ordered W₀.₂₅Mo₀.₇₅SeTe (P6̄m2), Bi on the Se site (site 2 of 2), with 8.33% bismuth / rev-vdW-DF2 / a 3.437 Å / lattice parameter c 26.95 Å / ⟨d_NN⟩ (dopant site, 3-fold coordination) 2.847 Å / relative change in mean atomic volume 0.609 %